First-principles data

HfZr₂In intermetallic (P4/mmm); GGA-PBEsol; density of states within about 0.4 eV of the Fermi level: 0.878 states/eV per atom
V₃Cr intermetallic (P4/mmm), point defect Ti(V) (14-fold site), site fraction 1/24; r²SCAN+SOC; density of states within about 0.4 eV of the Fermi level: 1.369 states/eV per atom
Ta₄V₂Si₅ (tantalum vanadium silicide) (C2/c), point defect Ge(Si) (next to 3 Si, 5 Ta and 2 V), site fraction 1/20; HSE; density of states within about 0.4 eV of the Fermi level: 0.406 states/eV per atom
Mg₈PdAu₂ intermetallic (Immm), point defect Zn(Mg) (next to 2 Au, 8 Mg and 2 Pd), site fraction 1/32; GGA-PBEsol; density of states within about 0.4 eV of the Fermi level: 0.334 states/eV per atom
tungsten diarsenide (WAs₂) (C2/m), point defect Y(W), site fraction 1/12; r²SCAN; density of states within about 0.4 eV of the Fermi level: 0.376 states/eV per atom
TiSnS₂Se₂ (Cm), point defect P(S) (site 3 of 3), site fraction 1/12; r²SCAN; density of states within about 0.4 eV of the Fermi level: 0.277 states/eV per atom
Ti₅IrGa₂ intermetallic (I4/mmm), point defect Al(Ga), 25% Al-doped; r²SCAN; density of states within about 0.4 eV of the Fermi level: 0.766 states/eV per atom
AlB2-type NbB2 (P6/mmm); OFR2; density of states within about 0.4 eV of the Fermi level: 0.323 states/eV per atom
Rh₃Cu₅ intermetallic (Cmmm); rMS-RPBEl; density of states within about 0.4 eV of the Fermi level: 1.022 states/eV per atom; spin polarisation near the Fermi level: -15.58 %; largest spin moment on one atom: 0.675 μB
U₂Cu₂As₃O (P4/nmm), point defect Si(As) (site 3 of 3), 8.33% Si-doped; GGA-PBEsol; density of states within about 0.4 eV of the Fermi level: 1.353 states/eV per atom; spin polarisation near the Fermi level: 80.04 %; net spin moment of the cell: 15.62 μB; largest spin moment on one atom: 1.708 μB
ScRu₂Ga₂ intermetallic (P4/mbm), point defect Ge(Ga), site fraction 1/12; r²SCAN+D3(BJ)-ATM; density of states within about 0.4 eV of the Fermi level: 0.397 states/eV per atom
Ti3NbMn4 (Pmmm), V substituting for Ti (14-fold site), 1 in 12; OFR2; density of states within about 0.4 eV of the Fermi level: 1.007 states/eV per atom
Sc₆P₃As₂Sb (P1̄), point defect Hf(Sc) (next to 2 As, 3 P and 1 Sb), site fraction 1/18; r²SCAN+SOC; density of states within about 0.4 eV of the Fermi level: 0.153 states/eV per atom
Ta₃Cu intermetallic (Pm3̄n), point defect Zr(Ta), site fraction 1/24; GGA-PBEsol; density of states within about 0.4 eV of the Fermi level: 1.094 states/eV per atom
MgZr3N (Cmcm), neutral N interstitial, 30-atom cell; GGA-PBEsol; density of states within about 0.4 eV of the Fermi level: 0.625 states/eV per atom
SrPd₂Bi₂ intermetallic (P1̄); GGA-PBEsol; density of states within about 0.4 eV of the Fermi level: 0.468 states/eV per atom